First-principles data

According to r²SCAN, N_{O}–Mg_{In} in bixbyite indium oxide [Ia-3] (charge +2, C1 symmetry, atom: the defect's Mg, with 5 O and 1 N as neighbours) has an on-site IFC along the stiffest principal axis (rest of the lattice fixed) of 14.8 eV/Å², a second-largest eigenvalue of the single-atom Hessian (all other atoms frozen) of 10.1 eV/Å² and a smallest eigenvalue of the on-site force-constant matrix with all other atoms held fixed of 9.58 eV/Å².
According to ωB97M-V/SMD//B3LYP-D4, the first intermediate in the aqueous cleavage of the B-O bond of B(OH)2-OSi(OH)3 (a cluster model of borosilicate glass) by H3PO4 (4 further explicit waters, etchant at 1 mol/L, associative path; at this point: adduct) has a bond order (Wiberg) of the B–O linkage to the departing fragment of 0.81, an intrinsic atomic orbital partial charge on the central boron atom of 0.87 e and a partial charge on the leaving oxygen from intrinsic atomic orbital analysis of -0.90 e.
According to r²SCAN, a Zn atom (bonded to 5 O; 2.72 Å from the defect) at interstitial H (charge -1; as H on metal; nearest metals Zn at 1.7 Å, In at 1.9 Å, Zn at 2.7 Å, Zn at 2.8 Å and Zn at 3.0 Å) in amorphous In-Zn oxide (In:Zn = 1:5) (remark: not checked against measurements; a learned potential made the glass; usually not the lowest form at this charge; includes a lasting rearrangement of the glass; without the cell's charged background, about 0.2 eV higher per unit of positive charge; with the core hole its sign may differ) has a Zn 1s binding energy shift without final-state effects, relative to the Zn average in the defect-free film of -0.33 eV and an initial-state chemical shift of the Zn 1s XPS binding energy from the same atom's defect-free value of 0.10 eV.
At the r2SCAN+rVV10 on rescaled rev-vdW-DF2 geometries level, Hf in place of one Ni atom 2.0 Å below the ferromagnetic Ni(111) surface (remark: the same calculation in rev-vdW-DF2 missed its lab check on pure metals) shows a Hf_Ni defect formation energy (μ_Hf from solid Hf, μ_Ni from ferromagnetic bulk Ni) of -1.02 eV and an energy of segregation from the corresponding site 4.0 Å deep to this site (negative if favorable) of -0.24 eV.
According to r2SCAN+rVV10 with HSE06 band edges, Cd_{Ga} in ordered Ga0.5Al0.5Sb [P-4m2] (ordered alloy) (remark: this method missed its lab check) has a maximum stable charge state, q_max of 0.00 e and a minimum stable charge state of -1 e.
At the r2SCAN with HSE06 band edges level, interstitial Co in cubic Sc2O3 [Ia-3] (in the growth that favours it most, with chemical potentials relative to the elements of 0 eV for Co) (remark: a lower state may be missing; not checked against measurements) shows a ΔE_f(q = +3) with the Fermi energy at the VBM of -4.52 eV, a ΔE_f(q = +2) with the Fermi energy at the VBM of -2.97 eV, a ΔE_f(q = +1) with the Fermi energy at the VBM of -0.59 eV, a ΔE_f(q = 0) with the Fermi energy at the VBM of 4.51 eV, a ΔE_f(q = -1) with the Fermi energy at the VBM of 9.14 eV and a ΔE_f(q = -2) with the Fermi energy at the VBM of 14.59 eV.
According to HSE, an O vacancy near the interface of monoclinic ZrO2(001) on amorphous SiO2 (3.5 Å from interface 2 on the m-ZrO2 side, 3-fold Zr-coordinated site) (remark: one site in one model; the defect moves or rebonds away from this site; a nearby site is lower; a lower state of another sort isn't counted; this method missed its lab check) has a Fermi level above the monoclinic ZrO2 VBM at which charge states +2 and +1 have equal formation energy of 4.01 eV, a (+2/+1) charge transition level below the CBM of monoclinic ZrO2 of 1.20 eV, a (+2/+1) charge transition level above the VBM of amorphous SiO2 of 4.63 eV and a CTL (+2/+1) depth below the a-SiO2 CBM of 2.85 eV.
According to rev-vdW-DF2, the reaction Co(acac)3* → Co(acac)2* + acac* on Co/Si-terminated CoSi(100) precovered with 14.1 Si per nm² (1.56 nm² cell, acac: acetylacetonate) (remark: this method missed its lab check on clean surfaces' barriers; the surface itself rearranges) has a transition-state energy relative to the adsorbed reactant of 0.16 eV.
According to harmonic transition-state theory on rev-vdW-DF2, N2H4* → 2 NH2* on PF3-precovered Ru(0001) (2.9 PF3/nm²) (simulation cell of 1.02 nm² in the surface plane) (remark: this method missed its lab check on clean surfaces' barriers) has a decadic logarithm of the forward rate coefficient in s⁻¹ at 200 °C of 9.2, a decadic logarithm of the forward rate coefficient in s⁻¹ at 300 °C of 9.9, a decadic logarithm of the forward rate coefficient in s⁻¹ at 400 °C of 10.4 and a 300 °C reverse rate constant per site at unit coverages, log10(k/s⁻¹) of -4.2.
At the r²SCAN level, an O atom (bonded to 3 Ga; 2.78 Å from the defect) at an O vacancy holding one H (charge -1; as H on metal; the missing O was bonded to 3 Ga; nearest metals Ga at 1.5 Å, Ga at 1.5 Å, Ga at 1.8 Å, Ga at 3.3 Å and Ga at 3.5 Å) in amorphous Ga-Zn-O with Ga:Zn = 5:1 (remark: such values missed their lab check; a learned potential made the glass; metals trap two of the electrons) shows a nuclear quadrupole coupling constant C_Q of ¹⁷O of 4.68 MHz and an asymmetry parameter of the nuclear quadrupole interaction of 0.04.
At the r2SCAN with HSE06 band edges level, Na_{Ti} in rhombohedral barium titanate (at the chemical-potential limit giving the lowest formation energy, Δμ(Na) = -1.9 eV, Δμ(Ti) = -8.9 eV (elemental references)) (remark: not checked against measurements) shows a ΔE_f(q = 0) with the Fermi energy at the VBM of 3.92 eV, a ΔE_f(q = -1) with the Fermi energy at the VBM of 4.18 eV, a ΔE_f(q = -3) with the Fermi energy at the VBM of 5.88 eV and a formation energy for E_F in the middle of the band gap of -0.06 eV.
According to rev-vdW-DF2, the band of the O-H stretch of weakly hydrogen-bonded OH bonded to Si (the lower in wavenumber of 2 such; 4 modes per cell) on α-cristobalite SiO2(101) slab bearing 4.9 single silanols (≡Si-OH) per square nanometer of surface (lateral cell size 1.6 nm²) has a mean length of the bonds involved in the stretch of 0.981 Å.
According to CCSD(T)//ωB97X-D3(BJ), the reaction of CoCl2 with HCOOH to form Co(HCOO)Cl and HCl in the gas phase (remark: the same calculation in ωB97M-V missed its lab check on activation energies; its basis overbinds saddles with such heavy atoms, so the barrier is probably too low) has a Δ‡H at 298 K (quartet path, vs. separated reactants) of -28.1 kJ/mol.
At the rev-vdW-DF2 level, the reaction AlCl3* → AlCl2* + Cl* on Al-terminated θ-CuAl2(001) precovered with 2.2 hfac per nm² (1.83 nm² cell, hfac: hexafluoroacetylacetonate) (remark: the surface itself rearranges; counts from the reactant's rearranged layer; the search may have missed a lower arrangement of the layer) shows an Al-Cl separation at the saddle point for the dissociating bond of 3.01 Å, an absolute value of the transition-state imaginary frequency, frozen slab of 75 1/cm and a ΔZPE‡ (forward) of -0.02 eV.
At the HSE06 on r2SCAN geometries level, an In atom (bonded to 5 O and 1 H; to 6 O without the defect; 2.16 Å from the defect) at an O vacancy holding two H (charge +2; as one H on metal and a hydroxyl; the missing O was bonded to 4 In; nearest metals In at 2.2 Å, In at 2.2 Å, In at 2.2 Å, In at 2.7 Å and In at 3.8 Å) in amorphous In-Ga-O with In:Ga = 3:1 (remark: such values missed their lab check, which had only other elements; a learned potential made the glass) shows a ¹¹⁵In quadrupolar coupling constant C_Q of -188 MHz.
According to r2SCAN+rVV10, a w-AlN(0001) parallel-plate capacitor (MoSi2(110) plates, shorted, V = 0) (8 cation planes thick, tetragonal MoSi2 strained to fit the film, abrupt single-domain model, polarized from bottom to top, with one N vacancy in the outermost layer at the top interface, one per 75 Å², neutral cell) (remark: not checked against measurements; an electrode reconstructed) has a d(vacancy–nearest N) after relaxation of 2.95 Å, a d(vacancy–nearest Mo) after relaxation of 2.95 Å and a d(vacancy–nearest Al) after relaxation of 1.72 Å.
At the BEEF-vdW on rev-vdW-DF2 geometries level, an ordered monolayer of the alkene C20H40 (Si-H* + R-CH=CH2 → Si-CH2CH2R*, R = octadecyl) on Si(110):H (1 H per topmost Si) (coverage 4.79 molecules nm⁻², 2 per surface cell) (remark: this kind of calculation missed its lab check; such changes were mostly too negative) shows a work function shift ΔΦ on coating (vacuum-level step, excluding band bending) of -0.71 eV.
According to r2SCAN+rVV10//rev-vdW-DF2, SiI3* → SiI2* + I* on C49 TiSi2(021) (Si-terminated, a < c < b setting) (remark: not checked against measurements; the surface itself rearranges; an adsorbate has partly split) has a reaction energy with each species adsorbed separately of -0.64 eV.
According to HSE, V_{O}–Ca_{Ga} in β-gallium oxide (3 Ga around the O site (mean 1.91 Å) and 6 O around the Ga site (mean 2.00 Å), M = 1 μ_B for charge +2, 0 μ_B for charge +1, charge +2 in its metastable form) (remark: the host also self-traps holes; such barriers missed their lab check, and real ones can be far lower) has a classical hole trapping barrier from configuration-coordinate potential energy curves, defect charge +1 before capture of 0.17 eV.
According to HSE06 ΔSCF on r2SCAN+rVV10 geometries, a surface Zn atom (bonded to 3 O, and to O of the adsorbate; level with the adsorbate-free surface's top heavy atom; Zn-O 1.93 to 2.07 Å, Zn-adsorbate O 1.94 Å) beside reacted HCOOH (split into CHO2 (on Zn) and H (on O)) on clean (10-10) surface of wurtzite ZnO (adsorbed at a surface density of 0.75 × 10¹⁴ per cm²) (remark: its calibration, in a metal, may not carry over; other products may be lower) has a Zn 2p3/2 core ionization energy (relative to the vacuum level of the surface with no adsorbate, calibrated using one experimental peak) of 1026.84 eV.
According to DD-r2SCAN, H_{i}–N_{C} in cubic diamond (carbon) (total spin moment of 1 μB in the +1 charge state and 0 μB in the 0 charge state) (remark: such values missed their lab check) has a vertical emission energy for recombination of a conduction band electron with the defect in charge state +1 of 3.86 eV, an optical ionization energy (vertical) for electron detrapping from charge 0 of 5.10 eV, a photon energy of vertical emission on hole capture at charge 0, if radiative of 0.49 eV and an E_abs for hole photoemission to the valence band from q = +1 (vertical) of 1.73 eV.
At the r2SCAN-D4//ωB97X-D3(BJ) level, the reaction of Nb(OH)2Cl3 with H2O to form Nb(OH)3Cl2 and HCl in the gas phase (remark: the same calculation in ωB97M-V missed its lab check on activation energies; the saddle lies below the separated products) shows a Δ‡H at 298 K (singlet PES, referenced to separated reactants) of -5.8 kJ/mol.
According to r2SCAN+rVV10 on r2SCAN geometries, interstitial Ga in amorphous La2Si2O7 (defect charge +3, ensemble average over cells) (remark: not checked against measurements; a learned potential made the glass; a lower path may be missing) has an overall barrier to travel 10 Å from the most stable position of 3.35 eV.
According to HSE06 (partly with r2SCAN force constants) + T-matrix and Boltzmann transport, Mn_{Hf} in monoclinic hafnium oxide (defect charge -2, spin moment 5 μ_B, concentration 1·10²⁰ cm⁻³, RTA solution at T = 300 K, neglecting scattering by free electrons and holes) (remark: the same calculation in r2SCAN missed its lab check on dopants that give free carriers; the defect's scattering is probably a little low; leaves out scattering by the defect's spin or reorientation; the host's anharmonic force constants fit less well than usual) has a cut-off frequency below which phonon modes account for 50% of the lattice heat conduction of 2.2 THz and a Λ_ph at 50% cumulative κ_ph of 39 nm.